Calculated properties

When rooseveltite (BiAsO4) is calculated with an optimally tuned hybrid with spin-orbit coupling, the calculated E_g is 4.9 eV.
We ran HSEsol on ordered inverse spinel Zn2SnO4 in P4122 and found that its E_form is -1.7 eV/atom.
When the (102) surface plane of BiMoO4 in Cmcm is calculated with r2SCAN, the γ_surf is 0.8 J m⁻².
We ran r2SCAN on Ca4Rh7Bi6 in Im-3m and found that its total magnetic moment per atom is 0.0 Bohr magnetons per atom.
We ran HSE06 on La7ScNb24O72 in Cm and found that its calculated E_g is 3.4 eV.
We ran DD-r²SCANH with spin-orbit coupling on Ba3Sb2O8 in R-3m and found that its smallest vertical gap relative to the band gap E_g, both from DD-r2SCANH is 0.00 eV.
We ran r2SCAN on the (201) surface plane of Gd8InAl7O24 in P-1 and found that its γ_surf is 1.5 J m⁻².
When ε-Fe3Ge is calculated with r2SCAN, the modulus of elasticity in shear is 57 GPa and the elastic modulus (E) is 151 GPa.